Simulation summary

At the PBEsol0 level, InAu7O4 (C2/m) shows a calculated electronic band gap of 2.0 eV.